Calculated properties

PET-OMat-S (machine-learned potential) run on SnGe2Se2Te (P3m1), Sb substituting for Ge (site 2 of 4), 1 in 12 finished: substitution energy = 0.32 eV
MACE-MPA-0 (machine-learned potential) run on Ga2 Hf1 Zr2 (P4/mbm, no. 127), Al substituting for Ga, 1/12 substitution finished: substitution energy = 0.40 eV
r2SCAN run on Ag1 Cu1 Ge1 Hg1 S4 (I-4, no. 82), Pt substituting for Cu, 1/4 substitution finished: substitution energy = 1.80 eV
HSE06 run on As2 P3 S1 Sc6 (P-1, no. 2), Zr substituting for Sc (next to 1 As, 3 P and 2 S), 1/18 substitution (remark: doubtful: it includes the strain energy of another functional's geometry) finished: substitution energy = 0.76 eV
r2SCAN run on Ge1 La3 Se2 (C2/m, no. 12), Si substituting for Ge, 1/5 substitution finished: substitution energy = 0.47 eV
PBEsol run on Cu2 Ge1 O4 (Fddd, no. 70), vanadium substituting for Cu, 1/8 substitution finished: substitution energy = -3.74 eV
MACE-MPA-0 (machine-learned potential) run on Se10 Sn3 Ti2 (P-1, no. 2), Bi substituting for Se (site 2 of 5), 1/20 substitution (remark: doubtful: it includes the strain energy of another functional's geometry) finished: substitution energy = 0.23 eV
optPBE-vdW run on As4 Ba2 In2 Sr1 (P-1, no. 2), Ge substituting for As (3-fold site), 1/16 substitution (remark: doubtful: it includes the strain energy of another functional's geometry) finished: substitution energy = 0.91 eV
OFR2 run on HfZr3Sb2As2 (P3m1), Bi substituting for As (next to 6 Zr), 1 in 8 (remark: doubtful: it includes the strain energy of another functional's geometry) finished: substitution energy = 2.42 eV
rVV10 run on P2 Se4 Zr5 (C2/m, no. 12), Sc substituting for Zr (site 1 of 3), 1/15 substitution finished: substitution energy = -0.65 eV
HSE06 run on Ag1 La1 Pt4 (F-43m, no. 216), Pd substituting for Pt, 1/16 substitution finished: substitution energy = 0.26 eV
PET-OMat-S (machine-learned potential) run on C15 TiCo2 (Fd-3m, no. 227), Nb substituting for Co, 1/16 substitution finished: substitution energy = 0.86 eV
r2SCAN run on Sc5 Si6 (P2/m, no. 10), Hf substituting for Sc (site 2 of 3), 1/20 substitution finished: substitution energy = 0.14 eV
HSE06 run on Hg5ZnS3Se3 (P3m1), Cl substituting for S (site 3 of 3), 1 in 9 (remark: doubtful) finished: substitution energy = -0.06 eV
rVV10 run on Hf1 S2 Sn1 Te2 (P-3m1, no. 164), I substituting for S, 1/8 substitution finished: substitution energy = 0.18 eV
PBEsol run on Ga2Al3PAs4 (R3m), Zn substituting for Al (site 2 of 3), 1 in 21 finished: substitution energy = 1.19 eV
MS-B86bl run on Al3 In3 N1 P5 (P3m1, no. 156), Fe substituting for Al (site 1 of 3), 1/9 substitution (remark: doubtful: the cell isn't fully relaxed) finished: substitution energy = 2.54 eV
HSE06 run on Cu2 La2 O5 (Pbam, no. 55), Fe substituting for Cu, 1/8 substitution (remark: doubtful: it includes the strain energy of another functional's geometry) finished: substitution energy = -5.66 eV
SCAN run on KSb (P21/c), Rb substituting for K (next to 2 K and 7 Sb), 1 in 16 (remark: doubtful: it includes the strain energy of another functional's geometry) finished: substitution energy = 0.04 eV
r2SCAN run on Cs2 I4 Te1 (I4/mmm, no. 139), Br substituting for Te, 1/4 substitution (remark: doubtful) finished: substitution energy = 1.41 eV
PET-OMat-S (machine-learned potential) run on La3GeS2 (P-3m1), Bi substituting for Ge, 1 in 4 finished: substitution energy = -0.01 eV
HSE06 run on ordered MoS0.5SeTe0.5, As substituting for Se (site 2 of 2) in a sheet, 1/12 substitution (remark: doubtful: it includes the strain energy of another functional's geometry) finished: substitution energy = 1.85 eV
WC run on Au1 La2 Ni4 Sb3 (P-4m2, no. 115), Cd substituting for Au, 1/4 substitution (remark: doubtful: it includes the strain energy of another functional's geometry) finished: substitution energy = 0.27 eV
PET-OMat-S (machine-learned potential) run on Co1 Sc5 Zn4 (P4/mmm, no. 123), Hg substituting for Zn (8-fold site), 1/16 substitution finished: substitution energy = -0.04 eV